Simulation summary

- NbN on nitride planes Al·Al·Al·Al·Al·Al on GaN at −0.45% strain, In in channel plane 4: PBE (remark: planes in order from the GaN) barrier height (mean) 1.67 eV, minimum nitride-plane buckling 0.59 angstrom, depth of the electron gas 8.03 angstrom
- Zr on nitride planes Al·Al·Al·Al·Al·Al·Ga·Al·Al·Al·Al on GaN at −2.4% strain, In in channel plane 2: LDA (remark: planes in order from the GaN) barrier height (mean) 1.58 eV, minimum nitride-plane buckling 0.58 angstrom, depth of the electron gas 3.44 angstrom